Calculated properties

| Crystal | Case | Theory | Remark | Electric quadrupole coupling constant C_Q of the O-17 nucleus [MHz] |
|---|---|---|---|---|
| a-InGaZnO4 at a low density of 4.75 g/cm³ | O atom (bonded to 1 In, 1 Ga and 2 Zn; 3.20 Å from the defect) at an O vacancy (charge 0; the missing O was bonded to 1 In, 1 Ga and 2 Zn; nearest metals Zn at 2.1 Å, Ga at 2.2 Å, In at 2.3 Å, Zn at 2.4 Å and Zn at 3.0 Å) | LAK on r²SCAN geometries | such values missed their lab check; a learned potential made the glass | 3.42 |